DFT results

r²SCAN+rVV10 run on non-crystalline C85N5Si10 (ρ = 3.136 g/cm³) (remark: a learned potential made the glass) finished: modulus of elasticity in tension = 560 GPa, mean coordination number ⟨r⟩ = 3.74, average distance between bonded atoms = 1.595 Å, formation energy per atom = 0.505 eV per atom, pressure = 9.7 GPa
DFT (r2SCAN) run on amorphous Ge40As25Se35 (remark: a learned potential made the glass) finished: ε(0) = 16.7
DFT (r2SCAN) run on amorphous Si70Al15B10Mg5 oxide (remark: a learned potential made the glass) finished: ε(0) = 4.16
r²SCAN+rVV10 run on non-crystalline ZrO2-PbO-TiO2 (molar ratio 50:39:11) (remark: a learned potential made the glass) finished: material density = 6.599 g/cm3, modulus of elasticity in tension = 73.9 GPa, average number of nearest neighbors per cation = 5.72, average distance between bonded atoms = 2.220 Å, formation energy per atom = -2.88 eV per atom
DFT (r2SCAN) run on non-crystalline SiO2-B2O3-Al2O3 (molar ratio 66.7:30:3.3) (remark: a learned potential made the glass) finished: ε(0) = 3.79
DFT (r2SCAN) run on non-crystalline Ta2O5-SiO2-ZrO2-Y2O3 (molar ratio 25:39.5:28.9:6.6) (remark: a learned potential made the glass) finished: ε(0) = 13.7
r²SCAN+rVV10 run on non-crystalline C0.95H0.05 (ρ = 2.406 g/cm³) (remark: a learned potential made the glass) finished: modulus of elasticity in tension = 310 GPa, mean coordination number ⟨r⟩ = 3.12, average distance between bonded atoms = 1.433 Å, formation energy per atom = 0.541 eV per atom, pressure = 3.9 GPa
r²SCAN with HSE06's shift run on amorphous Si oxynitride with 25% N (remark: a learned potential made the glass) finished: theoretical optical gap E_opt from Tauc extrapolation = 5.71 eV, refractive index at 633 nm = 1.589
a learned potential run on non-crystalline SiO2-Al2O3-Y2O3 (molar ratio 65.3:27.3:7.4) finished: mass density ρm = 2.784 g/cm3, number density = 73.90 atoms/nm³, coordination number averaged over all cations = 4.368
DFT (r2SCAN) run on non-crystalline Si0.46Al0.3Ca0.24O0.98N0.42 (remark: a learned potential made the glass) finished: ε(0) = 8.79
r²SCAN+rVV10 run on non-crystalline HfO2 (remark: a learned potential made the glass) finished: material density = 9.479 g/cm3, modulus of elasticity in tension = 154 GPa, average number of nearest neighbors per cation = 6.46, average distance between bonded atoms = 2.105 Å, formation energy per atom = -3.72 eV per atom
r²SCAN with HSE06's shift run on non-crystalline ZnO-GeO2-WO3 (molar ratio 56:30:14) (remark: a learned potential made the glass) finished: theoretical optical gap E_opt from Tauc extrapolation = 3.94 eV, refractive index at 633 nm = 1.904
DFT (r2SCAN) run on non-crystalline In2O3-doped SnO2 (16.3 mol% In2O3) (remark: a learned potential made the glass) finished: ε(0) = 16.3
DFT (r2SCAN) run on a-Ni50W24Ta14B12 (remark: a learned potential made the glass) finished: material density = 13.42 g/cm3, mean coordination number ⟨r⟩ = 11.9, average distance between bonded atoms = 2.579 Å, formation energy per atom = 0.00217 eV per atom
r²SCAN+rVV10 run on non-crystalline SiO2-K2O-Na2O (molar ratio 71.8:19.2:9) (remark: a learned potential made the glass) finished: material density = 2.338 g/cm3, modulus of elasticity in tension = 44.0 GPa, average number of nearest neighbors per cation = 4.90, average distance between bonded atoms = 2.229 Å, formation energy per atom = -2.75 eV per atom
r²SCAN with HSE06's shift run on non-crystalline ZnO-Ga2O3 (molar ratio 73.4:26.6) (remark: a learned potential made the glass) finished: refractive index at 633 nm = 1.960
r²SCAN with HSE06's shift run on non-crystalline Se62Sb20Ge18 (remark: a learned potential made the glass; this method failed a lab check: Tauc gap, between like materials) finished: theoretical optical gap E_opt from Tauc extrapolation = 1.59 eV
r²SCAN+rVV10 run on non-crystalline TiO2-Bi2O3 (molar ratio 84.4:15.6) (remark: a learned potential made the glass) finished: material density = 5.522 g/cm3, modulus of elasticity in tension = 88.9 GPa, average number of nearest neighbors per cation = 5.69, average distance between bonded atoms = 2.056 Å, formation energy per atom = -2.84 eV per atom
r²SCAN+rVV10 run on non-crystalline Si0.52La0.38Ca0.1O1.24N0.31 (remark: a learned potential made the glass) finished: material density = 4.455 g/cm3, modulus of elasticity in tension = 86.4 GPa, average number of nearest neighbors per cation = 5.39, average distance between bonded atoms = 2.183 Å, formation energy per atom = -2.97 eV per atom
DFT (r2SCAN) run on non-crystalline Si0.62Mg0.29B0.09O0.87N0.53 (remark: a learned potential made the glass) finished: ε(0) = 7.57
DFT (r2SCAN) run on amorphous Si83Y17 oxynitride with 63% N (remark: a learned potential made the glass) finished: ε(0) = 9.73
r²SCAN with HSE06's shift run on non-crystalline ZnO-SiO2-WO3 (molar ratio 55:30:15) (remark: a learned potential made the glass) finished: theoretical optical gap E_opt from Tauc extrapolation = 4.33 eV, refractive index at 633 nm = 1.823
r²SCAN+rVV10 run on non-crystalline ZrO2-Bi2O3-Nb2O5 (molar ratio 67.5:19.2:13.2) (remark: a learned potential made the glass) finished: material density = 6.381 g/cm3, modulus of elasticity in tension = 93.6 GPa, average number of nearest neighbors per cation = 6.09, average distance between bonded atoms = 2.152 Å, formation energy per atom = -2.91 eV per atom
r²SCAN with HSE06's shift run on non-crystalline Si43C40O9H8 (ρ = 2.493 g/cm³) (remark: a learned potential made the glass; this method failed a lab check: refractive index) finished: refractive index at 633 nm = 2.516
DFT (r2SCAN) run on non-crystalline Al2O3-La2O3-Ta2O5-SiO2 (molar ratio 30.7:27.2:17.5:24.6) (remark: a learned potential made the glass) finished: formation energy per atom = -3.279 eV per atom
DFT (r2SCAN) run on amorphous B48Zn27Al25 oxide (remark: a learned potential made the glass) finished: ε(0) = 6.82
DFT (r2SCAN) run on non-crystalline B0.6H0.4 (ρ = 1.435 g/cm³) (remark: a learned potential made the glass) finished: ε(0) = 5.61
r²SCAN+rVV10 run on non-crystalline Hf0.6Y0.34Si0.06O0.73N0.73 (remark: a learned potential made the glass) finished: material density = 7.983 g/cm3, modulus of elasticity in tension = 137 GPa, average number of nearest neighbors per cation = 5.72, average distance between bonded atoms = 2.190 Å, formation energy per atom = -2.69 eV per atom
r²SCAN with HSE06's shift run on amorphous Si58B30Ba12 oxide (remark: a learned potential made the glass) finished: theoretical optical gap E_opt from Tauc extrapolation = 6.90 eV, refractive index at 633 nm = 1.529
r²SCAN+rVV10 run on amorphous B60C35Si5 at 2.369 g/cm³ (remark: a learned potential made the glass) finished: modulus of elasticity in tension = 289 GPa, average distance between bonded atoms = 1.699 Å, formation energy per atom = 0.264 eV per atom, pressure = -3.9 GPa
DFT (r2SCAN) run on a-Fe58B24Co18 (remark: a learned potential made the glass) finished: material density = 7.477 g/cm3, mean coordination number ⟨r⟩ = 12.1, average distance between bonded atoms = 2.438 Å, formation energy per atom = -0.00940 eV per atom
r²SCAN+rVV10 run on non-crystalline SiO2-Al2O3-K2O (molar ratio 72.6:19.1:8.3) (remark: a learned potential made the glass) finished: material density = 2.339 g/cm3, modulus of elasticity in tension = 67.3 GPa, average number of nearest neighbors per cation = 4.55, average distance between bonded atoms = 1.967 Å, formation energy per atom = -3.00 eV per atom